Computed values

clean β-Si₃N₄(0001) slab, Cl atom (bonded to Si of the surface; Cl-surface Si 2.05 Å) of the adsorbed product of the step HfCl3* → HfCl2* + Cl* (earlier: HfCl4 dissociates at its bond to Cl), coverage 0.67 × 10¹⁴ cm⁻²
functional: r2SCAN ΔSCF on r2SCAN+rVV10 geometries
remark: its lab check passed, but had no case like this; the surface is metastable, as it has a lower form; the product may have lower forms
Cl 2p3/2 core-electron binding energy (CEBE) from the adsorbate-free substrate's vacuum level on a scale anchored to one measured line: 203.91 eV

initially bare TiN(100), then modified (N replaced by O: 8.4 per nm²), recoil ejection of O from the surface, one trajectory with 9.712 eV imparted along the outward normal to O lying 0.18 Å below the uppermost atom and held to the surface by 5 O-Ti bonds, 0.71 nm² surface cell at 0 K
functional: r2SCAN molecular dynamics
local magnetic moment in the atomic spheres of the O at 49.93 fs: 1.10 μ_B
local magnetic moment in the atomic spheres of the O at 60.57 fs: 1.16 μ_B

gaseous RuCl2(CO)⁺, cation of: carbonyldichlororuthenium
functional: ωB97M-V//ωB97X-D3(BJ)
remark: a ground state's spin is unsure
lowest-energy spin multiplicity: 4

α-calcium difluoride, Ru in an interstitial position
functional: r2SCAN with HSE06 band edges
remark: a lower state may be missing; a further charge may be stable; the carriers may be the host's own; a charge may not be stable
most positive stable charge: 4 e